L12 Pt3Mn / TPSS / net moment 1.1 μB per atom [expt.: saturation moment per atom 1.03 μB (Cu3Au type, 77 K)]
Sr3CrFeO6 (R-3c) / PBE+U / net moment 0.2 μB per atom
NaMnO2 (P-1), -3.6% biaxial strain in the (001) plane, other dimensions held / DFT (PBEsol) / net moment 0.0 μB per atom
Ba2CaOsO6 (Fm-3m), at 12 GPa / DFT (PBEsol) / net moment 0.1 μB per atom